Simulation summary

Fe3Co3Pd2 in P4mm, at 12 GPa by DFT (PBEsol) -> volume 11.3 A^3/atom
orthorhombic Cu14 Mo1 V1 in Imm2, No. 44 by DFT (PBEsol) -> volume 11.8 A^3/atom
monoclinic Al5 Ni2 Ru3 in P2/m, No. 10, +0.75% biaxial strain in the (001) plane by DFT (PBEsol) -> volume 12.8 A^3/atom
tetragonal Au2 C1 Co1 Mg1 in P4/mmm, No. 123 by SevenNet-l3i5 (machine-learned potential) -> volume 14.3 A^3/atom